Computed values

DFT (r2SCAN) run on RhCu2Al6 (space group C2/m), at 10 GPa finished: maximum first-shell bond length around rhodium = 2.737 Å, relative volume change = -7.419 %
r2SCAN+rVV10 run on InGaS₂ (space group P-6m2, No. 187) finished: reciprocal of the direction-averaged inverse hole effective mass = 0.462 mₑ